BaCaBeSb2 in Cmc21, No. 36, at 1 GPa
functional: DFT-r2SCAN
lowest optical phonon frequency at Γ (imaginary shown as negative): 55.11 1/cm

InGa2P2Sb in Imm2, No. 44, -0.75% uniaxial strain along [010]
functional: DD-PBE0
calculated band gap: 0.5 eV

TiTaGaC in P-3m1, on the lattice of HfTaGaC
functional: OFR2
density of states N(E) averaged over approximately E_F ± 0.2 eV: 0.335 states/eV per atom

CuGaZn in P4/nmm
functional: PET-MAD-S 1.6 (machine-learned potential)
C44: 11.36 GPa
ν_VRH: 0.429
longitudinal wave speed c_L in a polycrystal: 3.785 km/s
transverse wave speed c_T in a polycrystalline solid: 1.334 km/s
Debye temperature from elastic constants: 180.0 K